Simulation summary

Within HISS, L12 TaIr3 (Pm-3m) (at 6 GPa) is found to have a density of states within about 0.2 eV of the Fermi level of 0.186 states/eV per atom and a mean Fermi velocity of 8.944 10⁵ m/s.
Within DFT (LDA), ScTiP2 (I41/amd) is found to have a density of states within about 0.2 eV of the Fermi level of 0.455 states/eV per atom.
BaMgPd2Ag2 (P-3m1) was studied in AM05, where its density of states within about 0.2 eV of the Fermi level equals 0.412 states/eV per atom.
MoCo2 (Cmcm) (at 15 GPa) was studied in mBEEF, where its density of states within about 0.2 eV of the Fermi level equals 0.915 states/eV per atom.
Ni2Se (Cmcm) was studied in DFT (LDA), where its density of states within about 0.2 eV of the Fermi level equals 1.124 states/eV per atom.
Within r2SCAN+D3(BJ), In2AgSn2 (P-3m1) is found to have a density of states within about 0.2 eV of the Fermi level of 0.337 states/eV per atom.
Within DFT-PBEsol, LaPt4Al3 (R-3m) (+1.5% (11-20) biaxial strain) is found to have a density of states within about 0.2 eV of the Fermi level of 0.283 states/eV per atom, an energy relative to the unstrained cell of 4.962 meV/atom and a mean in-plane stress, positive in tension of 2.997 GPa.
Within DFT-r2SCAN, Fe7Co (R-3m) is found to have a density of states within about 0.2 eV of the Fermi level of 0.589 states/eV per atom, a spin polarisation near the Fermi level of -57.47 % and a largest spin moment on one atom of 2.873 μB.